First-principles data

ordered ZnSe0.25S0.75 (space group P-43m), Ge atom occupying a Se lattice site, ordered alloy / r²SCAN (remark: the spin is unsure; this charge state isn't settled) / local magnetic moment on the Ge atom in charge state +1, within its PAW sphere: 0.83 μB / local magnetic moment on the Ge atom in charge state 0, within its PAW sphere: 0.54 μB / local magnetic moment on the Ge atom in charge state -1, within its PAW sphere: 0.26 μB